Task: estimate the r²SCAN result for an O atom (bonded to 4 In; 3.85 Å from the defect) at interstitial H (charge -1; as a hydroxyl; nearest metals In at 2.4 Å, In at 2.7 Å, In at 2.7 Å, In at 3.3 Å and In at 3.4 Å) in amorphous In-Zn oxide (In:Zn = 2:1) (remark: not checked against measurements; a learned potential made the glass; it may ionize in a larger cell; metals trap two of the electrons, and in HSE06 such forms are almost never as stable as charge +1; without the cell's charged background, about 0.2 eV higher per unit of positive charge; with the core hole its sign may differ).
Answer: initial-state chemical shift of the O 1s binding energy from its mean in the defect-free film 0.29 eV and initial-state O 1s core-level binding energy shift relative to the same atom in the defect-free structure 0.05 eV

Q: What does r²SCAN give for an O atom (bonded to 2 In and 1 Ga; 3.54 Å from the defect) at interstitial H (charge -1; as a hydroxyl; nearest metals Ga at 2.7 Å, Ga at 2.7 Å, In at 2.8 Å, In at 2.8 Å and Ga at 3.2 Å) in a-InGaO (In:Ga = 3:1) (remark: not checked against measurements; a learned potential made the glass; metals trap two of the electrons, and in HSE06 such forms are almost never as stable as charge +1; includes a lasting rearrangement of the glass; without the cell's charged background, about 0.2 eV higher per unit of positive charge; with the core hole its sign may differ)?
A: The initial-state chemical shift of the O 1s binding energy from its mean in the defect-free film is -0.45 eV and the initial-state O 1s core-level binding energy shift relative to the same atom in the defect-free structure is 0.10 eV.

Q: What does r²SCAN give for an O atom (bonded to 2 In and 1 Ga; 3.45 Å from the defect) at interstitial H (charge +1; as a hydroxyl; nearest metals In at 2.3 Å, Ga at 2.4 Å, Ga at 2.7 Å, In at 3.0 Å and In at 3.2 Å) in a-InGaO (In:Ga = 2:1) (remark: not checked against measurements; a learned potential made the glass; without the cell's charged background, about 0.2 eV higher per unit of positive charge; with the core hole its sign may differ)?
A: The initial-state chemical shift of the O 1s binding energy from its mean in the defect-free film is 0.01 eV and the initial-state O 1s core-level binding energy shift relative to the same atom in the defect-free structure is 0.16 eV.

Task: estimate the r²SCAN result for an O atom (bonded to 1 In, 1 Ga and 2 Zn; to 2 Ga and 1 Zn without the defect; 3.62 Å from the defect) at interstitial H (charge -1; as a hydroxyl; nearest metals Ga at 2.3 Å, In at 2.5 Å, Ga at 2.5 Å, In at 2.6 Å and In at 2.9 Å) in amorphous 3:2:1 indium-gallium-zinc oxide (remark: not checked against measurements; a learned potential made the glass; metals trap two of the electrons, and in HSE06 such forms are almost never as stable as charge +1; includes a lasting rearrangement of the glass; without the cell's charged background, about 0.2 eV higher per unit of positive charge; with the core hole its sign may differ).
Answer: initial-state chemical shift of the O 1s binding energy from its mean in the defect-free film -0.21 eV and initial-state O 1s core-level binding energy shift relative to the same atom in the defect-free structure -0.50 eV

Task: estimate the r²SCAN result for an O atom (bonded to 3 Ga; 2.44 Å from the defect) at interstitial H (charge -1; as H on metal; nearest metals Ga at 1.7 Å, Ga at 1.8 Å, Ga at 2.8 Å, Ga at 3.0 Å and Ga at 3.6 Å) in amorphous Ga-Zn oxide (Ga:Zn = 5:1) (remark: not checked against measurements; a learned potential made the glass; usually not the lowest form at this charge; includes a lasting rearrangement of the glass; without the cell's charged background, about 0.2 eV higher per unit of positive charge; with the core hole its sign may differ).
Answer: initial-state chemical shift of the O 1s binding energy from its mean in the defect-free film 0.28 eV and initial-state O 1s core-level binding energy shift relative to the same atom in the defect-free structure -0.21 eV

Task: estimate the r²SCAN result for an O atom (bonded to 3 In and 1 Ga; 2.75 Å from the defect) at interstitial H (charge -1; as a hydroxyl; nearest metals Ga at 2.3 Å, In at 2.7 Å, Zn at 2.7 Å, In at 2.9 Å and In at 3.0 Å) in amorphous 2:1:3 indium-gallium-zinc oxide (remark: not checked against measurements; a learned potential made the glass; the structure isn't a minimum in HSE06; it may ionize in a larger cell; metals trap two of the electrons, and in HSE06 such forms are almost never as stable as charge +1; without the cell's charged background, about 0.2 eV higher per unit of positive charge; with the core hole its sign may differ).
Answer: initial-state chemical shift of the O 1s binding energy from its mean in the defect-free film 0.22 eV and initial-state O 1s core-level binding energy shift relative to the same atom in the defect-free structure 0.07 eV

Q: What does r²SCAN give for an O atom (bonded to 2 Ga and 1 Zn; 3.74 Å from the defect) at an O vacancy holding two H (charge +2; as one H on metal and a hydroxyl; the missing O was bonded to 1 In, 2 Ga and 1 Zn; nearest metals Ga at 1.8 Å, Ga at 2.3 Å, In at 2.4 Å, Zn at 2.8 Å and Ga at 3.4 Å) in amorphous 2:3:1 indium-gallium-zinc oxide (remark: not checked against measurements; a learned potential made the glass; without the cell's charged background, about 0.2 eV higher per unit of positive charge; with the core hole its sign may differ)?
A: The initial-state chemical shift of the O 1s binding energy from its mean in the defect-free film is 0.31 eV and the initial-state O 1s core-level binding energy shift relative to the same atom in the defect-free structure is 0.46 eV.

Q: What does r²SCAN give for an O atom (bonded to 2 In and 2 Ga; 3.90 Å from the defect) at an O vacancy holding two H (charge +2; as one H on metal and a hydroxyl; the missing O was bonded to 2 In and 1 Ga; nearest metals Ga at 1.8 Å, In at 2.3 Å, In at 2.9 Å, In at 3.7 Å and Ga at 3.7 Å) in a-InGaO (In:Ga = 1:1) (remark: not checked against measurements; a learned potential made the glass; without the cell's charged background, about 0.2 eV higher per unit of positive charge; with the core hole its sign may differ)?
A: The initial-state chemical shift of the O 1s binding energy from its mean in the defect-free film is 0.54 eV and the initial-state O 1s core-level binding energy shift relative to the same atom in the defect-free structure is 0.56 eV.

Task: estimate the r²SCAN result for an O atom (bonded to 3 Ga; 2.32 Å from the defect) at an O vacancy holding one H (charge -1; as H on metal; the missing O was bonded to 3 Ga; nearest metals Ga at 1.7 Å, Ga at 1.7 Å, Ga at 2.0 Å, Ga at 3.3 Å and Ga at 3.3 Å) in amorphous Ga$_{2}$O$_{3}$ (remark: not checked against measurements; a learned potential made the glass; metals trap two of the electrons; without the cell's charged background, about 0.2 eV higher per unit of positive charge; with the core hole its sign may differ).
Answer: initial-state chemical shift of the O 1s binding energy from its mean in the defect-free film -0.51 eV and initial-state O 1s core-level binding energy shift relative to the same atom in the defect-free structure -0.32 eV

Task: estimate the r²SCAN result for an O atom (bonded to 1 In and 3 Zn; 3.00 Å from the defect) at an O vacancy (charge +2; the missing O was bonded to 2 In and 2 Zn; nearest metals Zn at 2.2 Å, Zn at 2.7 Å, In at 2.8 Å, In at 3.0 Å and Zn at 3.1 Å) in a-InZnO (In:Zn = 1:2) (remark: not checked against measurements; a learned potential made the glass; without the cell's charged background, about 0.2 eV higher per unit of positive charge; with the core hole its sign may differ).
Answer: initial-state chemical shift of the O 1s binding energy from its mean in the defect-free film 0.15 eV and initial-state O 1s core-level binding energy shift relative to the same atom in the defect-free structure 0.32 eV

Q: What does r²SCAN give for an O atom (bonded to 2 Ga and 2 Zn; 3.23 Å from the defect) at an O vacancy holding one H (charge -1; as H on metal; the missing O was bonded to 4 Zn; nearest metals Zn at 1.6 Å, Zn at 1.7 Å, Zn at 1.7 Å, Zn at 2.2 Å and Zn at 3.5 Å) in amorphous Ga-Zn oxide (Ga:Zn = 1:5) (remark: not checked against measurements; a learned potential made the glass; metals trap two of the electrons, and in HSE06 such forms are almost never as stable as charge +1; without the cell's charged background, about 0.2 eV higher per unit of positive charge; with the core hole its sign may differ)?
A: The initial-state chemical shift of the O 1s binding energy from its mean in the defect-free film is 0.46 eV and the initial-state O 1s core-level binding energy shift relative to the same atom in the defect-free structure is -0.26 eV.

Q: What does r²SCAN give for an O atom (bonded to 1 In, 1 Ga and 2 Zn; 3.67 Å from the defect) at interstitial H (charge -1; as a hydroxyl; nearest metals Ga at 2.4 Å, Ga at 2.6 Å, Ga at 2.6 Å, Zn at 2.7 Å and Zn at 2.8 Å) in amorphous 1:1:4 indium-gallium-zinc oxide (remark: not checked against measurements; a learned potential made the glass; it may ionize in a larger cell; metals trap two of the electrons, and in HSE06 such forms are almost never as stable as charge +1; includes a lasting rearrangement of the glass; without the cell's charged background, about 0.2 eV higher per unit of positive charge; with the core hole its sign may differ)?
A: The initial-state chemical shift of the O 1s binding energy from its mean in the defect-free film is 0.40 eV and the initial-state O 1s core-level binding energy shift relative to the same atom in the defect-free structure is 0.09 eV.

Task: estimate the r²SCAN result for an O atom (bonded to 4 Zn; 2.83 Å from the defect) at interstitial H (charge -1; as a hydroxyl; nearest metals Zn at 2.5 Å, Zn at 2.6 Å, In at 2.7 Å, In at 2.8 Å and In at 3.1 Å) in amorphous 1:3:6 indium-gallium-zinc oxide (remark: not checked against measurements; a learned potential made the glass; metals trap two of the electrons, and in HSE06 such forms are almost never as stable as charge +1; without the cell's charged background, about 0.2 eV higher per unit of positive charge; with the core hole its sign may differ).
Answer: initial-state chemical shift of the O 1s binding energy from its mean in the defect-free film 0.27 eV and initial-state O 1s core-level binding energy shift relative to the same atom in the defect-free structure 0.56 eV

Task: estimate the r²SCAN result for an O atom (bonded to 3 Ga; 2.75 Å from the defect) at interstitial H (charge -1; as H on metal; nearest metals Ga at 1.5 Å, Zn at 2.8 Å, Zn at 2.9 Å, Ga at 3.1 Å and Ga at 3.2 Å) in a-GaZnO (Ga:Zn = 1:1) (remark: not checked against measurements; a learned potential made the glass; usually not the lowest form at this charge; without the cell's charged background, about 0.2 eV higher per unit of positive charge; with the core hole its sign may differ).
Answer: initial-state chemical shift of the O 1s binding energy from its mean in the defect-free film 0.32 eV and initial-state O 1s core-level binding energy shift relative to the same atom in the defect-free structure -0.18 eV

Task: estimate the r²SCAN result for an O atom (bonded to 4 In; 3.96 Å from the defect) at an O vacancy holding one H (charge -1; as H on metal; the missing O was bonded to 4 In; nearest metals In at 2.0 Å, In at 2.0 Å, In at 2.5 Å, In at 2.5 Å and Zn at 3.4 Å) in amorphous 10:1:1 indium-gallium-zinc oxide (remark: not checked against measurements; a learned potential made the glass; it may ionize in a larger cell; metals trap two of the electrons, and in HSE06 such forms are almost never as stable as charge +1; without the cell's charged background, about 0.2 eV higher per unit of positive charge; with the core hole its sign may differ).
Answer: initial-state chemical shift of the O 1s binding energy from its mean in the defect-free film -0.01 eV and initial-state O 1s core-level binding energy shift relative to the same atom in the defect-free structure -0.05 eV

Q: What does r²SCAN give for an O atom (of a hydroxyl; neighbours Zn at 1.96 Å (which has 5 O), Ga at 2.10 Å (5 O), Zn at 2.40 Å (5 O); H at 0.973 Å; 0.97 Å from the defect) at interstitial H (charge +1; as a hydroxyl; nearest metals Zn at 2.4 Å, Ga at 2.7 Å, Zn at 2.8 Å, Ga at 2.8 Å and Zn at 2.9 Å) in reduced-density amorphous InGaZnO$_{4}$ (ρ = 5.53 g cm⁻³) (remark: not checked against measurements; a learned potential made the glass; without the cell's charged background, about 0.2 eV higher per unit of positive charge; with the core hole its sign may differ)?
A: The initial-state chemical shift of the O 1s binding energy from its mean in the defect-free film is 0.32 eV and the initial-state O 1s core-level binding energy shift relative to the same atom in the defect-free structure is 1.04 eV.

Q: What does r²SCAN give for an O atom (bonded to 1 In, 1 Ga and 1 Zn; 3.03 Å from the defect) at an O vacancy (charge +2; the missing O was bonded to 1 In and 2 Ga; nearest metals In at 2.4 Å, Ga at 2.4 Å, Zn at 2.7 Å, Zn at 2.8 Å and Zn at 3.0 Å) in amorphous 1:2:1 indium-gallium-zinc oxide (remark: not checked against measurements; a learned potential made the glass; without the cell's charged background, about 0.2 eV higher per unit of positive charge; with the core hole its sign may differ)?
A: The initial-state chemical shift of the O 1s binding energy from its mean in the defect-free film is -0.41 eV and the initial-state O 1s core-level binding energy shift relative to the same atom in the defect-free structure is -0.10 eV.

Q: What does r²SCAN give for an O atom (bonded to 3 Ga; 3.76 Å from the defect) at interstitial H (charge +1; as a hydroxyl; nearest metals Ga at 2.4 Å, Zn at 2.5 Å, Zn at 2.6 Å, Ga at 2.7 Å and Ga at 3.0 Å) in a-GaZnO (Ga:Zn = 2:1) (remark: not checked against measurements; a learned potential made the glass; includes a lasting rearrangement of the glass; without the cell's charged background, about 0.2 eV higher per unit of positive charge; with the core hole its sign may differ)?
A: The initial-state chemical shift of the O 1s binding energy from its mean in the defect-free film is 0.01 eV and the initial-state O 1s core-level binding energy shift relative to the same atom in the defect-free structure is -0.46 eV.

Q: What does r²SCAN give for an O atom (bonded to 1 In and 2 Ga; 2.87 Å from the defect) at interstitial H (charge +1; as a hydroxyl; nearest metals Ga at 2.4 Å, In at 2.8 Å, Ga at 2.8 Å, Ga at 3.0 Å and In at 3.1 Å) in amorphous 1:4:1 indium-gallium-zinc oxide (remark: not checked against measurements; a learned potential made the glass; without the cell's charged background, about 0.2 eV higher per unit of positive charge; with the core hole its sign may differ)?
A: The initial-state chemical shift of the O 1s binding energy from its mean in the defect-free film is 0.62 eV and the initial-state O 1s core-level binding energy shift relative to the same atom in the defect-free structure is 0.09 eV.

Task: estimate the r²SCAN result for an O atom (bonded to 1 In, 1 Ga and 1 Zn; 3.35 Å from the defect) at an O vacancy holding one H (charge +1; as H on metal; the missing O was bonded to 3 In and 1 Zn; nearest metals In at 2.2 Å, In at 2.3 Å, Zn at 2.5 Å, In at 2.6 Å and Ga at 3.3 Å) in amorphous In-Ga-Zn oxide (In:Ga:Zn = 4:1:1) (remark: not checked against measurements; a learned potential made the glass; without the cell's charged background, about 0.2 eV higher per unit of positive charge; with the core hole its sign may differ).
Answer: initial-state chemical shift of the O 1s binding energy from its mean in the defect-free film 0.53 eV and initial-state O 1s core-level binding energy shift relative to the same atom in the defect-free structure 0.24 eV

Task: estimate the r²SCAN result for an O atom (bonded to 4 In; to 3 In without the defect; 2.90 Å from the defect) at an O vacancy holding one H (charge -1; as H on metal; the missing O was bonded to 4 In; nearest metals In at 1.9 Å, In at 2.0 Å, In at 2.3 Å, In at 2.9 Å and Zn at 3.7 Å) in a-InZnO (In:Zn = 5:1) (remark: not checked against measurements; a learned potential made the glass; it may ionize in a larger cell; metals trap two of the electrons, and in HSE06 such forms are almost never as stable as charge +1; without the cell's charged background, about 0.2 eV higher per unit of positive charge; with the core hole its sign may differ).
Answer: initial-state chemical shift of the O 1s binding energy from its mean in the defect-free film -0.12 eV and initial-state O 1s core-level binding energy shift relative to the same atom in the defect-free structure 0.34 eV

Task: estimate the r²SCAN result for an O atom (bonded to 2 In and 2 Zn; 2.79 Å from the defect) at an O vacancy holding one H (charge +1; as H on metal; the missing O was bonded to 2 In and 2 Zn; nearest metals Zn at 1.8 Å, In at 2.2 Å, In at 2.2 Å, Zn at 2.9 Å and Zn at 3.5 Å) in amorphous 5:1:3 indium-gallium-zinc oxide (remark: not checked against measurements; a learned potential made the glass; without the cell's charged background, about 0.2 eV higher per unit of positive charge; with the core hole its sign may differ).
Answer: initial-state chemical shift of the O 1s binding energy from its mean in the defect-free film -0.06 eV and initial-state O 1s core-level binding energy shift relative to the same atom in the defect-free structure -0.04 eV

Q: What does r²SCAN give for an O atom (bonded to 1 In and 2 Ga; to 1 In and 3 Ga without the defect; 2.86 Å from the defect) at interstitial H (charge +1; as a hydroxyl; nearest metals Ga at 2.3 Å, Ga at 2.5 Å, Ga at 2.7 Å, In at 2.9 Å and In at 3.1 Å) in amorphous In-Ga oxide (In:Ga = 1:5) (remark: not checked against measurements; a learned potential made the glass; without the cell's charged background, about 0.2 eV higher per unit of positive charge; with the core hole its sign may differ)?
A: The initial-state chemical shift of the O 1s binding energy from its mean in the defect-free film is -0.08 eV and the initial-state O 1s core-level binding energy shift relative to the same atom in the defect-free structure is 0.27 eV.

Task: estimate the r²SCAN result for an O atom (bonded to 1 In, 1 Ga and 1 Zn; 3.23 Å from the defect) at an O vacancy (charge +2; the missing O was bonded to 2 In and 1 Ga; nearest metals Ga at 2.0 Å, In at 2.2 Å, In at 2.5 Å, Ga at 3.3 Å and Zn at 3.6 Å) in amorphous 2:1:2 indium-gallium-zinc oxide (remark: not checked against measurements; a learned potential made the glass; includes a lasting rearrangement of the glass; without the cell's charged background, about 0.2 eV higher per unit of positive charge; with the core hole its sign may differ).
Answer: initial-state chemical shift of the O 1s binding energy from its mean in the defect-free film -0.03 eV and initial-state O 1s core-level binding energy shift relative to the same atom in the defect-free structure 0.16 eV

Q: What does r²SCAN give for an O atom (bonded to 2 In and 2 Zn; 2.90 Å from the defect) at an O vacancy with one H 2.0 Å away (charge -1; as H on metal; the missing O was bonded to 3 In and 1 Zn; the metals nearest to the vacant site are Zn at 1.5 Å, In at 2.0 Å, In at 2.3 Å, In at 2.8 Å and In at 3.0 Å) in a-InZnO (In:Zn = 1:1) (remark: not checked against measurements; a learned potential made the glass; it may ionize in a larger cell; metals trap two of the electrons, and in HSE06 such forms are almost never as stable as charge +1; without the cell's charged background, about 0.2 eV higher per unit of positive charge; with the core hole its sign may differ)?
A: The initial-state chemical shift of the O 1s binding energy from its mean in the defect-free film is 0.08 eV and the initial-state O 1s core-level binding energy shift relative to the same atom in the defect-free structure is -0.01 eV.

Task: estimate the r²SCAN result for interstitial H (charge -1) in amorphous In-Ga oxide (In:Ga = 1:2) (remark: not checked against measurements; a learned potential made the glass; without the cell's charged background, about 0.2 eV higher per unit of positive charge; with the core hole its sign may differ; some sites include a lasting rearrangement of the glass; most sites probably have a lower form).
Answer: site-averaged initial-state chemical shift of the O 1s binding energy (mean for neighbouring O atoms up to 4 Å from the defect, relative to their own defect-free values, 32 defect sites) -0.12 eV, O 1s core-level shift ΔE$_{B}$ in the initial-state approximation, averaged over all O within 4 Å of the defect and referenced to those atoms without the defect (lowest value among 32 sites) -0.25 eV and initial-state ΔE$_{B}$(O 1s) (mean for the defect's O neighbors within 4 Å, referenced to the same atoms in the defect-free cell, highest of 32 sites) 0.09 eV

Q: What does r²SCAN give for an O atom (of a hydroxyl; neighbours In at 2.17 Å (which has 6 O), In at 2.18 Å (6 O); H at 0.979 Å; 0.98 Å from the defect) at interstitial H (charge -1; as a hydroxyl; nearest metals Ga at 2.6 Å, Ga at 2.7 Å, In at 2.7 Å, In at 2.8 Å and In at 3.2 Å) in amorphous 3:1:1 indium-gallium-zinc oxide (remark: not checked against measurements; a learned potential made the glass; metals trap two of the electrons, and in HSE06 such forms are almost never as stable as charge +1; without the cell's charged background, about 0.2 eV higher per unit of positive charge; with the core hole its sign may differ)?
A: The initial-state chemical shift of the O 1s binding energy from its mean in the defect-free film is -0.21 eV and the initial-state O 1s core-level binding energy shift relative to the same atom in the defect-free structure is 0.13 eV.

Task: estimate the r²SCAN result for an O atom (bonded to 1 In and 3 Zn; 3.21 Å from the defect) at an O vacancy holding two H (charge +2; as one H on metal and a hydroxyl; the missing O was bonded to 4 Zn; nearest metals Zn at 1.9 Å, Zn at 2.0 Å, Zn at 2.2 Å, Zn at 2.4 Å and Zn at 2.7 Å) in a-InZnO (In:Zn = 1:5) (remark: not checked against measurements; a learned potential made the glass; without the cell's charged background, about 0.2 eV higher per unit of positive charge; with the core hole its sign may differ).
Answer: initial-state chemical shift of the O 1s binding energy from its mean in the defect-free film -0.10 eV and initial-state O 1s core-level binding energy shift relative to the same atom in the defect-free structure -0.10 eV

Q: What does r²SCAN give for an O atom (bonded to 2 In and 2 Zn; 2.68 Å from the defect) at an O vacancy holding one H (charge +1; as H on metal; the missing O was bonded to 1 In and 3 Zn; nearest metals Zn at 1.8 Å, In at 2.1 Å, Zn at 2.5 Å, Zn at 2.6 Å and Zn at 2.9 Å) in a-InZnO (In:Zn = 1:3) (remark: not checked against measurements; a learned potential made the glass; without the cell's charged background, about 0.2 eV higher per unit of positive charge; with the core hole its sign may differ)?
A: The initial-state chemical shift of the O 1s binding energy from its mean in the defect-free film is 0.13 eV and the initial-state O 1s core-level binding energy shift relative to the same atom in the defect-free structure is 0.28 eV.

Task: estimate the r²SCAN result for an O atom (bonded to 3 Ga and 1 Zn; 2.68 Å from the defect) at interstitial H (charge -1; as H on metal; nearest metals Ga at 1.6 Å, Ga at 2.4 Å, Zn at 3.0 Å, Zn at 3.2 Å and Zn at 3.3 Å) in a-GaZnO (Ga:Zn = 1:2) (remark: not checked against measurements; a learned potential made the glass; usually not the lowest form at this charge; includes a lasting rearrangement of the glass; without the cell's charged background, about 0.2 eV higher per unit of positive charge; with the core hole its sign may differ).
Answer: initial-state chemical shift of the O 1s binding energy from its mean in the defect-free film 0.82 eV and initial-state O 1s core-level binding energy shift relative to the same atom in the defect-free structure 0.03 eV